First-principles data

When C on O's site next to Sn on Hf's site in monoclinic HfO2 in P21/c (on the O site with 4 Hf neighbours at a mean 2.20 Å, net spin 2 μB at charge 0 and 1 μB at charge -1, in a metastable form at charge 0) is calculated with DD-r2SCAN (remark: one charge is never the lowest (negative U); such values missed their lab check), the emission FWHM at 0 K for electron capture in charge state 0 is 0.51 eV.